Simulation summary

rev-vdW-DF2//r²SCAN+rVV10 predicts that the reaction [C2H5S]* + HfCl4 → Cl* + [C2H5S]HfCl3 at a full inhibitor layer of ethanethiol (bound by EtSH → C2H5S* + ½ H2; 6.1 per nm²) on clean (110) facet of W (1.48 nm² cell) (remark: not checked against measurements; the separated products may be too high) has an energy of the separated products relative to the separated reactants of 1.53 eV.
rev-vdW-DF2//r²SCAN+rVV10 gives the etch reaction HfO2(s) + 4 CH3OH(g) → Hf(OCH3)4(g) + 2 H2O(g) of bulk HfO2 [P21/c] (remark: only r2SCAN+rVV10 has a lab check's verdict) a net reaction energy per atom removed of 1.51 eV.
LAK on r²SCAN geometries gives a Ga atom (neighbours O at 1.83, 1.84, 1.86 and 1.88 Å; nearest metal In at 2.99 Å; 5.71 Å from the defect) at interstitial H (charge 0; as a hydroxyl; nearest metals Ga at 2.4 Å, Ga at 2.6 Å, In at 2.7 Å, In at 2.8 Å and Ga at 2.8 Å) in amorphous indium gallium oxide with an atomic In:Ga ratio of 1:1 (remark: a learned potential made the glass; this form is never the stable one in HSE06) an atomic s spin population ρs in the PAW sphere of 0.002 electrons, an α minus β p-electron population in the atom's PAW sphere of 0.003 electrons and a local d spin magnetization in the PAW sphere of 0.001 electrons.
ωB97X-D3(BJ) predicts that gaseous RuCpCl(CO)2⁻ (doublet, anion of: dicarbonylchloro(cyclopentadienyl)ruthenium) has a shortest center-to-ligand Ru-C distance of 1.851 Å, a largest Ru–C separation between centre and ligand of 2.399 Å, a distance between Ru and Cl of 2.736 Å, a carbon–ruthenium–carbon angle of 90 °, a C–Ru–Cl angle of 91 ° and a C–Ru–Cp(centroid) of 132 °.
rev-vdW-DF2//r²SCAN+rVV10 gives bis(acetylacetonato)dicarbonylruthenium adsorbed on β-Si3N4(0001) with mixed OH/NH termination (6.0 and 6.0 groups per nm², respectively) (1.50 nm² cell) (remark: not checked against measurements; the slab has a lower form) an E_ads of the molecule (negative = bound) of -0.74 eV.
r²SCAN ΔSCF on r²SCAN+rVV10 geometries gives a C atom (in C2H3O2; bonded to 3 H and C) of reacted acetic acid (split into C2H3O2 (on Hf) and H (on O)) on HfO2(001) (monoclinic, hydroxylated, bridging OH at 7.6 nm⁻²) (coverage 0.95 per nm²) (remark: not checked against measurements; other products may be lower) a C 1s binding energy minus that of C bonded to 3 H and C in gaseous AcOH of -1.40 eV, an initial-state contribution to the C 1s core-level shift relative to C bonded to 3 H and C in gas-phase AcOH of -0.21 eV and a core-hole screening contribution to the C 1s binding energy shift with respect to C bound to 3 H and another C in gaseous AcOH of -1.19 eV.
PBE0-D3(BJ)//ωB97X-D3(BJ) predicts that the gas-phase dissociative ionization e⁻ + Ni(CO)(N2) → Ni(N2)⁺ + CO + 2 e⁻ (remark: not checked against measurements) has a 0 K thermochemical threshold energy of 9.20 eV.
PBEsol (partly with r²SCAN force constants) + T-matrix and Boltzmann transport gives interstitial P in cubic BAs [F-43m] (charge -1, no free-carrier scattering, 1e20 defects/cm³) (remark: the same calculation in r2SCAN missed its lab check on dopants that give free carriers; from a small supercell, whose images affect the defect strongly) a lattice thermal conductivity reduction at 300 K of 90 % and an increase in inverse thermal conductivity at 300 K of 7.3 m K/kW.